| Compound | Symmetry | Case | Theory | Remark | Formation energy E_f [eV] |
|---|---|---|---|---|---|
| Li2TaNbO6 | R3 | neutral O vacancy (site 2 of 2), 40-atom cell, from the pure elements | SevenNet-l3i5 (machine-learned potential) | - | 5.3 |
| TiMoS2Se2 | P-6m2 | neutral S-on-Se antisite, 24-atom cell, from the pure elements | r2SCAN | doubtful: it includes the strain energy of another functional's geometry | -0.4 |